{"formula": "Ba2ZrTiO6", "sg": "#25", "xc": "SevenNet-0+D3(BJ) (machine-learned potential)", "energy relative to the P4/mmm structure [meV/atom]": 0.00}